With r²SCAN, we obtain for Re on the Al site in B3 AlP a rhenium Bader net charge at a total defect charge of +2 of 0.75 e, a rhenium Bader net charge at a total defect charge of +1 of 0.67 e and a rhenium Bader net charge at a total defect charge of 0 of 0.56 e.
Calculations on Re on the Ga site in luzonite-type Ga₀.₇₅Al₀.₂₅As (an ordered alloy) with r²SCAN yield a rhenium Bader net charge at a total defect charge of +2 of 0.58 e, a rhenium Bader net charge at a total defect charge of +1 of 0.51 e, a rhenium Bader net charge at a total defect charge of 0 of 0.42 e and a rhenium Bader net charge at a total defect charge of -1 of 0.32 e.